Calculated properties

binary-encounter-Bethe (BEB) theory on G0W0 levels//ωB97X-D3(BJ) predicts that gaseous Si(OH)3(OMe) (name: trihydroxy(methoxy)silane) (remark: not checked against measurements) has a total electron-impact ionization cross section at 100 eV of 13.0 Å², a total electron-impact ionization cross section at 200 eV of 11.0 Å², a total electron-impact ionization cross section at 500 eV of 6.74 Å² and a total electron-impact ionization cross section at 1000 eV of 4.16 Å². harmonic transition-state theory on rev-vdW-DF2 predicts that the reaction N2H4* → 2 NH2* on Ir(211) precovered with 1.8 CH2CHCH2 per nm² (1.09 nm² cell) (remark: this method missed its lab check on clean surfaces' barriers) has a log10 of the forward rate constant in s⁻¹ (200 °C) of 11.5, a log10 of the forward rate constant in s⁻¹ (300 °C) of 11.8, a log10 of the forward rate constant in s⁻¹ (400 °C) of 12.1 and a log10 of the backward rate constant in s⁻¹ (300 °C, per site at unit coverages) of -10.6. r2SCAN on r2SCAN+rVV10 geometries predicts that a C atom (in C4H9O; bonded to 3 H and C; one of 3 alike) of the adsorbed product of the step OH* + tBuOH → OtBu* + H2O on hydroxyl-terminated wurtzite ZnO(0001) with bridging OH at a surface density of 5.6 nm⁻² (θ = 0.92 nm⁻²) (remark: the slab has an unscreened polarization field; the product may have lower forms) has a Bader charge of C (ground state) of 0.02 e, a Bader charge of C (with the core hole, counting its charge) of -1.12 e, an adsorbate's gain of Bader electrons with the core hole (which overstates the charge transfer) of 0.14 and a range of the initial-state C 1s shifts over the like atoms (highest less lowest) of 0.05 eV. r2SCAN+rVV10 on rev-vdW-DF2 geometries predicts that an ordered monolayer of the aminosilane C10H16F9NSi (O-H* + R-SiMe2(NMe2) → O-SiMe2R* + HNMe2, R = 1H,1H,2H,2H-perfluorohexyl) on hydroxylated α-Al2O3(0001) slab with 15.3 bridging OH per nm² of surface (coverage 2.56 molecules nm⁻², 2 per surface cell) (remark: not checked against measurements) has a reaction energy per molecule (from the uncoated surface and the gas, negative if favourable) of -0.79 eV. optB88-vdW//rev-vdW-DF2 predicts that SiHI2_ad on the NiSi(111) facet terminated by both Ni and Si and already bearing CO at a surface density of 8.6 nm⁻² (supercell area of 1.16 nm²) (remark: the same calculation in rev-vdW-DF2 missed its lab check on clean surfaces; the layer rearranges into a higher form than its reference, and a lower one may exist) has a formation energy (against HI(g), SiH4(g) and H2(g)) of -1.21 eV. r2SCAN+rVV10 gives the ligand transfer O* + COF2 → O-COF* + F*, which hands F to a top Ga atom (originally bonded to 3 O) on clean β-Ga2O3(010) surface (1.37 nm² supercell) (remark: not checked against measurements; the surface is metastable, as it has a lower form) an adsorption energy before reaction (negative if bound) of -0.90 eV and a reaction energy (from the separated reactants to the product) of -3.65 eV. HSE06 on r2SCAN geometries predicts that an O atom (bonded to 4 In at 2.13 to 2.35 Å) in non-crystalline In–Ga–Zn oxide with [In]:[Ga]:[Zn] = 3:2:1 (quenched, defect-free, sample ID 4) (remark: such values missed their lab check; a learned potential made the glass) has a quadrupole coupling C_Q of ¹⁷O of -1.78 MHz. r²SCAN gives a Ga atom (bonded to 4 O; 3.51 Å from the defect) at interstitial H (charge -1; as a hydroxyl; nearest metals Ga at 2.5 Å, Zn at 2.6 Å, Ga at 2.7 Å, Zn at 2.7 Å and Zn at 2.7 Å) in amorphous Ga-Zn oxide (Ga:Zn = 1:2) (remark: such values missed their lab check; a learned potential made the glass; metals trap two of the electrons, and in HSE06 such forms are almost never as stable as charge +1) a quadrupole coupling C_Q of ⁷¹Ga of 10.4 MHz and a field-gradient asymmetry η of 0.46. DD-PBE0 on HSE06 geometries gives the O_{i}–O_{i} pair in cubic Y2O3 in Ia-3, no. 206 (charge +1, spin 1/2, about C1 symmetry, nucleus: O with 4 Y at 2.21 to 2.33 Å, 2.88 Å from the atom with the most spin) an isotropic ¹⁷O hyperfine coupling a of -3.48 MHz, an axial ¹⁷O hyperfine coupling b (A∥ = a + 2b) of -3.33 MHz, a quadrupole coupling eQVzz/h of ¹⁷O of -0.94 MHz and a net spin on the atom (in its Voronoi cell) of 0.017 electrons. HSE06 on r2SCAN geometries gives a Zn atom (bonded to 3 O and 1 H; to 3 O without the defect; 1.71 Å from the defect) at interstitial H (charge -1; as H on metal; nearest metals Zn at 1.7 Å, Zn at 1.7 Å, Zn at 2.8 Å, Zn at 3.1 Å and Ga at 3.2 Å) in amorphous gallium zinc oxide with an atomic Ga:Zn ratio of 1:1 (remark: such values missed their lab check; a learned potential made the glass; usually not the lowest form at this charge) a quadrupole coupling C_Q of ⁶⁷Zn of 32.7 MHz. RPBE//rev-vdW-DF2 predicts that the reaction Al(C2H5)2(hfac)* → Al(C2H5)(hfac)* + C2H5* on Al/Cu-terminated η2-CuAl(001) (axes b < c < a) (hfac: hexafluoroacetylacetonate) has an activation barrier from the adsorbed reactant of 0.73 eV and an energy of the transition state relative to the gas-phase reactant of 0.05 eV. RPBE + defect scattering theory predicts that the Vac_{Si}–C_{i} pair in TiSi2 in Fddd, no. 70 (a shortest, b intermediate, c longest) (remark: not checked against measurements) has a residual resistivity in the dilute limit (averaged over directions) of 23.3 μΩ cm per at.%. harmonic transition-state theory on RPBE//rev-vdW-DF2 predicts that N(CH3)2* → CH3NCH2* + H* on C-precovered, Si-terminated NbSi2(10-12) (5.9 C/nm²) (supercell area of 1.53 nm²) (remark: the surface itself rearranges; the layer rearranges into a lower form than its reference; the layer has a lower arrangement that the search missed; counts from the reactant's rearranged layer; the top may be too high, as its layer is in a higher form than the reactant's; the search may have missed a lower arrangement of the layer; the layer is metastable; a lower path, on which other bonds change too, may exist; the barrier may be too low, as DFT didn't follow the whole path) has a log10 of the forward rate constant in s⁻¹ (200 °C) of -2.5, a log10 of the forward rate constant in s⁻¹ (300 °C) of 0.0 and a log10 of the forward rate constant in s⁻¹ (400 °C) of 1.8. RPBE-D3(0) on r2SCAN+rVV10 geometries predicts that a single hydrogen atom on a pristine suspended single-layer 1H-WS2 membrane (remark: r2SCAN+rVV10 missed the one such barrier measured; bonds of the sheet break open; the atom probably desorbs more easily than it passes; partly strain, at r2SCAN+rVV10's lattice constant) has a barrier to pass through the sheet from where it lands of 0.92 eV. HSE06 predicts that the I_{As} defect in ordered AlSb0.125As0.875 in F-43m, no. 216 (ordered alloy, Wyckoff position 4b, coordinated by 4 Al at an average distance of 2.48 Å) (remark: a further charge may be stable) has a highest stable charge of 2 e and a lowest stable charge of 0.00 e. rev-vdW-DF2 predicts that an individual N atom on an uncovered RuAl(110) substrate has a distance to the nearest Ru atom (at the easiest hop's saddle) of 1.79 Å, a height above the clean surface's outermost atom (at the easiest hop's saddle) of 1.22 Å, a Bader charge (at the easiest hop's saddle) of -1.22 e and a magnitude of its Hirshfeld spin moment (at the easiest hop's saddle) of 0.00 μB. GGA-PBEsol predicts that anion-doped polar o-Hf0.5Zr0.5O2 with 3.12% of the anion sites occupied by N and 1.56% of the O sites vacant as charge compensation ((111) layer biaxially strained by -2%, one Hf16Zr16O61N2 quasirandom cell, no configurational averaging) (remark: not checked against measurements) has a lattice constant a of 5.199 Å, a lattice constant b of 5.003 Å and a lattice constant c of 5.047 Å. harmonic transition-state theory on rev-vdW-DF2 predicts that the dissociation of adsorbed CC(O)O to adsorbed CO2 and C on the Ru(10-15) surface with atomic oxygen preadsorbed at a coverage of 14.8 nm⁻² (supercell area of 1.35 nm²) (remark: this method missed its lab check on clean surfaces' barriers; the layer rearranges into a higher form than its reference, and a lower one may exist; the search may have missed a lower arrangement of the layer) has a log10 of the forward rate constant in s⁻¹ (200 °C) of 7.5, a log10 of the forward rate constant in s⁻¹ (300 °C) of 8.7 and a log10 of the forward rate constant in s⁻¹ (400 °C) of 9.5. r2SCAN+rVV10 predicts that the reaction Se-Se + HF → Se-F + H-Se of one molecule with one Se-Se bond in glassy As2Se3 (at the bond with the lowest TS energy found) (remark: barely checked against measurements; a learned potential made the glass; probably about 0.2 eV too low, to judge by coupled cluster on molecules; the attacked bond doesn't fully break; a higher saddle may lie on the way) has an activation barrier (from the molecule's lowest state beside the bond) of 1.91 eV. r²SCAN predicts that vacancy-mediated Ca diffusion in Cu in Fm-3m, no. 225 (substituting for Cu, as a complex with a vacant Cu site) (remark: this method missed its lab check on differences between solutes) has an activation energy of diffusion with equilibrium vacancies of 1.34 eV and an activation energy of diffusion at a fixed vacancy concentration of 0.18 eV. ωB97M-V/SMD//B3LYP-D4 with 12 explicit outer waters predicts that [MoO2(C4H4O5)(OH)(H2O)]⁻ in aqueous solution (octahedral, singlet, ligand bound by 1 alcohol O and 1 carboxyl O, protonated at carboxyl O; ligand, in any protonation state: L-malate) has a total intrinsic atomic orbital charge on the outer waters of -0.11 e. r2SCAN+rVV10 predicts that the polar Pca2₁ phase of HfO2 with 6.25 cat.% Gd and compensating vacancies on 1.56% of O sites ((111) layer biaxially strained by +2%, one Hf30Gd2O63 quasirandom cell, no configurational averaging) has an effective coordination number of Hf of 6.6. HSE06 on r2SCAN geometries gives an O atom (bonded to 1 In, 1 Ga and 1 Zn; 3.32 Å from the defect) at an O vacancy (charge 0; the missing O was bonded to 1 In and 2 Zn; nearest metals Zn at 1.7 Å, Zn at 1.8 Å, In at 1.8 Å, In at 3.2 Å and Ga at 3.5 Å) in non-crystalline In–Ga–Zn oxide with [In]:[Ga]:[Zn] = 3:1:2 (remark: such values missed their lab check; a learned potential made the glass) a quadrupole coupling C_Q of ¹⁷O of 2.93 MHz. r²SCAN gives a Ga atom (bonded to 5 O at 1.86 to 1.98 Å) (the lower in coupling of 2 such) in amorphous indium gallium oxide with an atomic In:Ga ratio of 1:5 (quenched, defect-free, sample ID 7) (remark: such values missed their lab check; a learned potential made the glass) a quadrupole coupling C_Q of ⁷¹Ga of -16.2 MHz and a field-gradient asymmetry η of 0.54. PBEsol on HSE06 geometries gives Si on Hf's site next to W on Hf's site in monoclinic HfO2 in P21/c (charge 0, spin 1, about C1 symmetry, nucleus: Hf with 7 O at 2.03 to 2.30 Å, 3.32 Å from the atom with the most spin) a net spin on the atom (in its Voronoi cell) of 0.007 electrons. transition-state theory on rev-vdW-DF2//r2SCAN+rVV10 gives the reaction CH3* + H* → CH4(g) (recombinative desorption) at two top atoms that face each other across a trough (Al-CH3 and As-H) on otherwise clean AlAs(110) (1.36 nm² cell) (remark: r2SCAN+rVV10 missed its lab check on barriers) a log10 of the rate constant of crossing the barrier in s⁻¹ (400 °C) of 4.6, a log10 of the rate constant of crossing the barrier in s⁻¹ (550 °C) of 5.9 and a log10 of the rate constant of crossing the barrier in s⁻¹ (700 °C) of 6.8. r2SCAN + transition-state theory with a kT/h prefactor gives an O vacancy near the interface of HfO2 on GaN(0001) (0.8 Å into the amorphous HfO2 from interface 1, the Ga face, (0001), of GaN against HfO2, total charge +1, reaction: H in the O vacancy → the vacancy + H on a nearby anion) (remark: one path at one site in one model; not checked against measurements) a log10 of the zero-point-corrected forward rate per second (at 125 °C) of -11.4 and a log10 of the zero-point-corrected forward rate per second (at 400 °C) of -1.2. r2SCAN ΔSCF on r2SCAN+rVV10 geometries gives a C atom (in a molecule with no bond to the surface; bonded to 2 H and 2 C; one of 2 alike) of intact adsorbed Ru(EtCp)2 on (0001) surface of β-Si3N4 with NH2 and NH coverages of 6.0 and 6.0 nm⁻² (θ = 0.67 nm⁻²) (remark: its lab check passed, but had no case like this) a core-level C 1s binding energy (from the vacuum level of the adsorbate-free surface, calibrated to one measured line) of 289.40 eV. RPBE gives B interstitial diffusion within the plane of the Σ5 (310)[001] symmetric tilt GB in CsCl-type RhAl (remark: not checked against measurements) a migration barrier (along [001]) of 0.87 eV, a migration barrier (along [1-30]) of 2.96 eV, a migration barrier in the easiest direction minus the bulk's of 0.28 eV and a migration barrier in the easiest direction minus the bulk's, plus the segregation energy of -3.72 eV. G0W0@ωB97X-D3(BJ)//ωB97X-D3(BJ) predicts that gaseous [CuBr]2 (name: copper monobromide dimer) (remark: not checked against measurements) has a binding energy of occupied level 1 (counted from the highest, with levels of like energy grouped) of 9.0 eV, a binding energy of occupied level 2 (counted from the highest, with levels of like energy grouped) of 9.1 eV, a binding energy of occupied level 3 (counted from the highest, with levels of like energy grouped) of 9.5 eV, a binding energy of occupied level 4 (counted from the highest, with levels of like energy grouped) of 10.2 eV, a binding energy of occupied level 5 (counted from the highest, with levels of like energy grouped) of 10.3 eV and a binding energy of occupied level 6 (counted from the highest, with levels of like energy grouped) of 10.3 eV. RPBE//rev-vdW-DF2 predicts that NH3* + O* → NH2* + OH* over the Al/Cu-terminated (101) face of theta-CuAl2 (remark: not checked against measurements) has a reaction energy (each species adsorbed separately) of 0.10 eV. r²SCAN predicts that AlTi in P4/mmm, no. 123 (L1_0 phase under (110) equibiaxial tension with the out-of-plane stress relaxed) (remark: past the first instability in r2SCAN) has a shortest Ti-Al distance (among the unstrained crystal's neighbours, at the highest stress) of 3.28 Å and a longest Ti-Al distance (among the unstrained crystal's neighbours, at the highest stress) of 3.28 Å.